Simulation summary

free-standing (100) slab of tetragonal (P42/nmc) Hf$_{0.5}$Zr$_{0.5}$O$_2$ with 8 cation layers, Miller indices referred to a 3.6 × 3.6 × 5.2 Å cell, alternating Hf and Zr planes, 5 H$_2$O adsorbed per 37 Å² cell on each surface | r2SCAN+rVV10 (remark: not checked against measurements; it may have no barrier to the lower form; only metastable) | energy with respect to the bulk monoclinic (P21/c) phase and isolated H$_2$O at 0 K: -143.4 meV per cation | E − E$_{min}$ (E$_{min}$: lowest energy found for this film): 6 meV per cation